{"compound": "a-SiCN:H with 39 at.% H (modeled as Si36N22C28H54)", "system": "one Kr atom, at rest in the lowest-energy site of one cell, centered 2.71 Å from the nearest atom of the pristine glass, shortest contact Kr–H 2.75 Å", "method": "r2SCAN+rVV10", "remark": "the glass is a bond-switching model", "rigid-host harmonic ω_max of the guest [cm^-1]": 60, "guest harm. vib. freq. (2nd highest, glass fixed) [cm^-1]": 50, "guest harm. vib. freq. (3rd highest, glass fixed) [cm^-1]": 30}
{"compound": "the reaction BC* → B* + C* on Ru(0001)", "method": "optB88-vdW//rev-vdW-DF2", "remark": "the same calculation in rev-vdW-DF2 missed its lab check", "activation barrier relative to the adsorbed reactant [eV]": 0.92}
{"compound": "InGaZnO4 (amorphous)", "system": "O atom (bonded to 3 In and 1 Zn; 3.33 Å from the defect) at interstitial H (charge -1; as a hydroxyl; nearest metals Zn at 2.5 Å, Ga at 2.7 Å, Zn at 2.7 Å, In at 2.8 Å and Zn at 2.8 Å)", "method": "r2SCAN meta-GGA", "remark": "such values missed their lab check; a learned potential made the glass; metals trap two of the electrons, and in HSE06 such forms are almost never as stable as charge +1; includes a lasting rearrangement of the glass", "electric quadrupole coupling constant C_Q of the O-17 nucleus [MHz]": 2.57, "EFG tensor asymmetry": 0.68}
{"compound": "NaAu2", "space_group": "Fd-3m", "system": "r2SCAN structure", "method": "HSE06 + Boltzmann transport with a constant mean free path", "remark": "the same calculation in r2SCAN missed its lab check", "low-field Hall coefficient R_0 at T = 295 K [×10⁻¹⁰ m³/C]": -1.80}
{"compound": "GaP", "system": "Si_Ga–V_P center, lowest-energy configuration for each charge state", "method": "r2SCAN meta-GGA", "remark": "the pair may not be bound; not checked against measurements", "lowest eigenvalue of the elastic dipole tensor in charge state +2, with the Fermi level at the VBM (positive for lattice expansion) [eV]": 0.6, "middle eigenvalue of the elastic dipole tensor, charge state +2, E_F at the valence band maximum (positive for lattice expansion) [eV]": 0.6, "maximum eigenvalue of the elastic dipole tensor P_ij for q = +2 and E_F = E_VBM (positive = expansive) [eV]": 1.5}
{"compound": "acac* → CH3C(O)CHC(CH2)O* + H* on the Rh(211) surface", "system": "acac: acetylacetonate", "method": "RPBE//rev-vdW-DF2", "activation barrier relative to the adsorbed reactant [eV]": 0.82}
{"compound": "hydroxylated monoclinic ZrO2(-111), with 4.5 bridging OH per nm²", "system": "F atom (bonded to Zr of the surface; accepting an H bond from O; one of 2 alike) of reacted ClF3 (split into ClF (on O) and 2 × F (on Zr)), coverage 0.75 per nm²", "method": "r2SCAN ΔSCF on r2SCAN+rVV10 geometries", "remark": "its lab check passed, but had no case like this; other products may be lower", "F 1s binding energy (referenced to the vacuum level of the adsorbate-free surface, calibrated to one measured line) [eV]": 688.59}
{"compound": "Sc(CH3CH(CH2)CH3)Br2 on Al/Sc-terminated Al3Sc(111)", "method": "optB88-vdW//rev-vdW-DF2", "remark": "the same calculation in rev-vdW-DF2 missed its lab check", "formation energy relative to Sc(s), HBr(g), CH4(g) and H2(g) [eV]": -3.46}
{"compound": "vacuum-separated HfO2 (-111) slab containing 3 cation layers and constructed from the monoclinic structure (space group P21/c)", "system": "uncapped, lattice free to relax in plane, pre-relaxation areas", "method": "one-shot HSE06 on r2SCAN+rVV10 orbitals and geometries", "remark": "not checked against measurements; the k-mesh can miss a band edge", "mean IE of the two faces [eV]": 7.66, "electron affinity referenced to the mean vacuum level of the two surfaces [eV]": 2.07, "calculated electronic band gap (counting any surface states) [eV]": 5.59}
{"compound": "Sr-substituted polar orthorhombic HfO2 with Sr on 3.12% of cation sites and 1.56% of the O sites vacant to compensate it", "system": "(001) film, -1% biaxial strain, one Hf31SrO63 SQS, lowest-barrier unconstrained switching path found, 32 f.u.", "method": "HSE06 on r2SCAN+rVV10 geometries", "calculated electronic band gap (at the transition state) [eV]": 5.41}
{"compound": "the gas-phase dissociative ionization e⁻ + InH2(OH2) → InH(OH2) + H⁺ + 2 e⁻", "method": "r2SCAN-D4//ωB97X-D3(BJ)", "remark": "not checked against measurements", "thermodynamic threshold (T = 0 K) [eV]": 15.24}
{"compound": "O vacancy with 2 added F atoms near the amorphous Al2O3/amorphous InGaZnO4 interface", "system": "in the amorphous Al2O3, 0.4 Å away from interface 2", "method": "HISS", "remark": "one site in one model; includes a wider rearrangement of the stack; an unsure charge correction; a lower structure may be missing; not checked against measurements", "total energy gain from adding 2 free F atoms, with the Fermi level at the top of the valence band of amorphous InGaZnO4 [eV]": 3.15, "total energy gain from adding 2 free F atoms, with the Fermi level in the middle of the gap of amorphous InGaZnO4 [eV]": 6.70, "passivation energy gain relative to 2 free F atoms (positive = bound), for the Fermi level at E_C in a-InGaZnO4 [eV]": 10.26}
{"compound": "Si(100)-(2×1) with every dimer capped by one NH2 and one H, the NH2 groups aligned on one side of the row", "system": "surface Si atom (bonded to H and 2 Si, and to F of the adsorbate; 1.6 Å below the adsorbate-free surface's top heavy atom) beside reacted F2 (split into 2 × F (on Si)), surface coverage 0.85 nm⁻²", "method": "HSE06 ΔSCF on r2SCAN+rVV10 geometries", "remark": "other products may be lower", "Si 2p3/2 binding energy (referenced to the vacuum level of the adsorbate-free surface, calibrated to one measured line) [eV]": 104.80, "Si 2p3/2 core-level shift with respect to the substrate line [eV]": 1.44}
{"compound": "second transition state of the Si-N bond-breaking wet-etch reaction of Si(NHSiH3)2F-NHSiH3 (SiN_x cluster model) with aqueous NH2O⁻", "system": "3 further explicit waters, etchant at 1 mol/L, associative path; at this point: H transfer", "method": "B3LYP-D4/C-PCM", "Si–N_LG distance (LG: leaving group) [Å]": 1.916, "magnitude of the imaginary wavenumber [cm^-1]": 884}
{"compound": "Mo/o-Hf0.5Zr0.5O2/Mo stack in short circuit ((001)-oriented Pca2_1 film, (110)-oriented metal)", "system": "8 cation planes thick, ordered alloy, bcc Mo strained to fit the film, abrupt single-domain model, polarization counted from cubic fluorite, with 1/6 O removed for each outermost cation at its top interface, polarized away from the top interface, planes counted from the interface that the polarization points away from", "method": "r2SCAN+rVV10", "remark": "not checked against measurements", "layer-averaged cation Bader charge (cation layer 7) [e]": 2.66, "layer-averaged cation Bader charge (cation layer 8) [e]": 2.27}
{"compound": "an isolated pair of neutral Co and Lu atoms", "system": "lowest electronic state found, relative to the separate atoms", "method": "scalar-relativistic r2SCAN", "remark": "not checked against measurements; r2SCAN's free Co atom has a configuration that isn't the lowest in CCSD(T)", "pair potential V(r) at r = 1.6 Å [eV]": 1.293, "pair potential V(r) at r = 1.8 Å [eV]": -1.601, "pair potential V(r) at r = 2 Å [eV]": -2.162}
{"compound": "clean (111) surface of copper", "system": "surface Cu atom (bonded to 9 Cu, and to Cl and Mo of the adsorbate; 0.1 Å above the adsorbate-free surface's top heavy atom) beside intact adsorbed MoO2Cl2, surface coverage 1.14 nm⁻²", "method": "PBEsol ΔSCF on r2SCAN+rVV10 geometries", "remark": "its lab check passed, but had no case like this; partly dissociated, with a bond stretched by over 18%; at best metastable, as a reacted form is lower", "Fermi-referenced Cu 2p3/2 XPS binding energy calibrated to a single measured peak [eV]": 932.59, "Cu 2p3/2 core-level shift with respect to the substrate line [eV]": -0.22}
{"compound": "anatase-phase TiO2/GeO2 superlattice with (001) interfaces", "system": "cation planes per layer: 1 and 1 alternating, stress: 0, space group: I-4m2, axes: ideal anatase cell, a ≤ b", "method": "DFT-LDA", "remark": "the same calculation in PBEsol on the r2SCAN+rVV10 structure missed its lab check", "high-frequency dielectric constant along a": 5.26, "optical dielectric constant along the b axis": 5.26, "clamped-ion dielectric constant in the c direction": 5.31}
{"compound": "α-cristobalite SiO2(101) with 4.9 single silanols per nm²", "system": "N atom (in Cl3H2MoN; bonded to 2 H and Mo) of the adsorbed product of the step O-MoCl4* + NH3 → O-MoCl3(NH2)* + HCl (earlier: MoCl5 binds at O-H and loses Cl as HCl), coverage 0.61 per nm²", "method": "r2SCAN ΔSCF on r2SCAN+rVV10 geometries", "remark": "not checked against measurements; the product may have lower forms", "XPS chemical shift of N 1s vs. N bonded to 3 H in NH3(g) [eV]": -1.07, "initial-state contribution to the N 1s core-level shift relative to N bonded to 3 H in gas-phase NH3 [eV]": 1.94, "final-state component ΔE_final of the N 1s shift from N bonded to 3 H in NH3 gas [eV]": -3.01}
{"compound": "interstitially incorporated Cu in amorphous SiO2", "system": "E_F at midgap", "method": "DD-PBE0 on r2SCAN geometries", "remark": "not checked against measurements; a learned potential made the glass", "energetically favored charge state [e]": 1}
{"compound": "missing O atom near the interface of amorphous HfO2 with amorphous InGaZnO4", "system": "d = 6.3 Å from interface 1 into a-InGaZnO4, first shell 2 Ga / 1 In", "method": "r2SCAN meta-GGA", "remark": "one site in one model; shallow levels aren't counted; a nearby site is lower; a lower state of another sort isn't counted; a lower structure may be missing", "only stable charge state within the gap of amorphous InGaZnO4 [e]": 2}
{"compound": "missing O atom with N added, near the boundary of amorphous SiO2 on amorphous InGaZnO4", "system": "in the amorphous InGaZnO4, 6.4 Å away from interface 1", "method": "HISS", "remark": "one site in one model; a nearby site is lower; a lower state of another sort isn't counted; a lower structure may be missing; includes a wider rearrangement of the stack; an unsure charge correction; not checked against measurements", "DFT reaction energy of passivation against N2 molecules, E_F at mid-gap in amorphous InGaZnO4 (negative values exothermic) [eV]": -0.66, "reaction energy of passivation by NH3 with release of 3/2 H2, Fermi level at midgap of amorphous InGaZnO4 (negative = exothermic) [eV]": 0.56}
{"compound": "Ti(N(CH3)2)2(NH2)Cp adsorbed on N/Ti-terminated TiN(100)", "method": "rev-vdW-DF2", "remark": "some starts fell apart, so it may be short-lived", "net atoms-in-molecules (AIM) charge of the adsorbate [e]": -0.71, "ΔΦ_ads at an area of 1.34 nm² per adsorbate [eV]": 0.13, "highest adsorbate normal-mode frequency (harmonic approximation) [cm^-1]": 3470}
{"compound": "single Sb atom on freestanding 1T-PtSe2 monolayer with two Se vacancies at nearest sites on opposite faces", "method": "r2SCAN+rVV10", "remark": "this method missed its lab check; may not be converged", "E_bind at the most favourable binding site, free-atom reference, positive when bound [eV]": 4.28, "transition-state energy relative to the isolated atom, for passage through the sheet [eV]": -2.51, "adsorption energy at the most stable site relative to bulk Sb, negative if more stable than the bulk [eV]": -1.49, "energy of the penetration transition state referenced to bulk Sb [eV]": 0.28, "energy of the most strongly bound site measured from the adatom state on the pristine sheet [eV]": -3.24, "energy relative to an adatom on the pristine sheet at the transition state for passing through [eV]": -1.47}
{"compound": "two-atom system of uncharged Fe and Bi in free space", "system": "lowest state found, E_int/V_nn, with V_nn the nuclear repulsion energy", "method": "scalar-relativistic r2SCAN", "remark": "not checked against measurements; lacks spin-orbit coupling, which matters here", "screening function Φ(R = 1.6 Å)": 0.000727, "screening function Φ(R = 1.8 Å)": 0.000270, "screening function Φ(R = 2 Å)": 3.53e-05, "screening function Φ(R = 2.2 Å)": -8.1e-05, "screening function Φ(R = 2.4 Å)": -0.000125}
{"compound": "Ga-Zn-O in the amorphous phase (Ga:Zn at. ratio 1:5)", "system": "O atom (bonded to 1 Ga and 3 Zn; 2.67 Å from the defect) at an O vacancy holding two H (charge +2; as one H on metal and a hydroxyl; the missing O was bonded to 4 Zn; nearest metals Zn at 2.1 Å, Zn at 2.2 Å, Zn at 2.3 Å, Zn at 2.8 Å and Zn at 3.7 Å)", "method": "r2SCAN meta-GGA", "remark": "not checked against measurements; a learned potential made the glass; without the cell's charged background, about 0.2 eV higher per unit of positive charge; with the core hole its sign may differ", "initial-state O 1s core-level binding energy shift relative to the O average in the defect-free film [eV]": 0.94, "initial-state contribution to the O 1s binding energy shift, referenced to the same atom with no defect present [eV]": 0.40}
{"compound": "alpha-Ga2O3", "space_group": "R-3c", "system": "interstitial Ti, in the growth that favours it most, with chemical potentials relative to the elements of -3.44 eV for Ti", "method": "r2SCAN with HSE06 band edges", "remark": "a lower state may be missing; an unsure finite-size correction; not checked against measurements", "E_form at the VBM (q = +3) [eV]": -5.79}
{"compound": "Si2H6 adsorbate on a fluorinated α-Al2O3(0001) slab, 15.3 bridging F atoms/nm²", "system": "coverage 0.73 × 10¹⁴ cm⁻², molecular state", "method": "r2SCAN+rVV10", "ΔE_vac on adsorption [eV]": 0.04}
{"compound": "dissociative electron attachment to gas-phase AlH2(NCO) yielding H⁻ and AlH(NCO)", "method": "CCSD(T)//ωB97X-D3(BJ)", "remark": "not checked against measurements", "thermodynamic threshold (T = 0 K) [eV]": 2.89}
{"compound": "interstitially incorporated Ru in amorphous La2O3", "system": "charge state q = +2, arithmetic mean over cells", "method": "r2SCAN meta-GGA", "remark": "not checked against measurements; a learned potential made the glass; a lower path may be missing; a saddle is unconfirmed; may be too low, as a lower state was found", "E_m (10 Å, from lowest-energy site) [eV]": 5.42}
{"compound": "oxidation of the Ge-H bond in the SiGe cluster model GeH(SiH3)(OH)-H by aqueous peracetic acid", "system": "concerted oxidation with 3 additional explicit waters, etchant concentration 1 mol L⁻¹", "method": "r2SCAN-D4/SMD//B3LYP-D4", "remark": "this method missed its lab check", "Gibbs free energy of the reactant complex relative to the separated reactants at 25 °C [kJ mol⁻¹]": 18.2, "ΔG‡ relative to separated reactants (Ge-O and H-O forming, Ge-H and O-O breaking, 25 °C) [kJ mol⁻¹]": 57.2, "ΔG(separated reactants → product complex) at 25 °C [kJ mol⁻¹]": -359.6}
{"compound": "gas-phase dissociative ionization e⁻ + AlH(iPr) → Al(iPr)⁺ + H + 2 e⁻", "method": "ωB97M-V//ωB97X-D3(BJ)", "remark": "not checked against measurements", "thermodynamic threshold (T = 0 K) [eV]": 9.03}